PBE+D3(BJ) gives HfSSe (space group P3m1, No. 156) (remark: doubtful) a cell volume per atom of 23 Å³/atom.
MACE-MPA-0 (machine-learned potential) predicts that Ni3Zn (space group Pm-3m) has a cell volume per atom of 11 Å³/atom.
PW91 predicts that ReMo$_{2}$WS$_{8}$ (space group P$\bar{6}$m2, No. 187) (+3% uniaxial strain along [11-20]) has a density of states within about 0.4 eV of the Fermi energy of 0.262 states/eV per atom.
DFT-r2SCAN gives GeSi$_{2}$ (space group P3m1, No. 156) (on the lattice of SnSi2) a Hill shear modulus of 51.90 GPa, a VRH-averaged elastic modulus E of 106.2 GPa, an elastic stiffness coefficient c$_{11}$ of 110.1 GPa, an elastic stiffness coefficient c$_{12}$ of 3.61 GPa and an elastic stiffness coefficient c$_{13}$ of -1.62 GPa.